| Formula | Space group | Functional | Remark | Highest Γ-point phonon frequency [cm⁻¹] |
|---|---|---|---|---|
| YScAl2N4 | R-3m, rhombohedral | DFT (PBEsol) | without LO-TO splitting | 709 |